Computed values

formula, symmetry, theory, result
Nb4CoPt3, Pmm2, DFT-r2SCAN, "electron occupation of the 4d subshell per niobium atom 4.3; niobium 4d band centre (filled states only, Fermi level at zero) -2.45 eV; electron occupation of the 3d subshell per cobalt atom 7.7; cobalt 3d band centre (filled states only, Fermi level at zero) -2.30 eV; electron occupation of the 5d subshell per platinum atom 8.8; platinum 5d band centre (filled states only, Fermi level at zero) -4.19 eV"
Ni6Zn2CN, P4/mmm, DFT-r2SCAN, "electron occupation of the 2p subshell per nitrogen atom 4.4; nitrogen 2p band centre (filled states only, Fermi level at zero) -6.79 eV"